Calculated properties

We ran r²SCAN on AgAu5Bi (P4/mmm) and found that its bulk modulus is 106 GPa.

When Ca₇Bi₃N₂ (I4/mmm) is calculated with r2SCAN+rVV10, the bulk modulus is 53 GPa.